Calculated properties

[r2SCAN+rVV10] RhLa₂ [P-3m1, trigonal]: layer thickness between outermost atomic planes = 2.94 Å, layer strain upon isolation from the bulk = 1.6 %, bulk interlayer spacing = 6.62 Å, shortest interlayer contact = 4.27 Å
[r2SCAN with HSE06 band edges] Au₂MgF₈ [P2₁/c, monoclinic], point defect S_F, Wyckoff 4e, x = 0.43, y = 0.7, z = 0.28: zero-phonon transition energy for hole capture by the q = -1 defect = 3.58 eV, relaxation energy E_rel (hole capture, initial charge -1) = 0.86 eV, avg. phonon energy (h⁺ capture at q = -1) = 32 meV, lower bound on the Huang–Rhys factor S for hole capture in charge state -1 = 26.7, classical activation barrier to radiationless hole capture at a centre of charge -1 = 2.15 eV, emission maximum assuming radiative hole capture by a center of charge -1 = 2.72 eV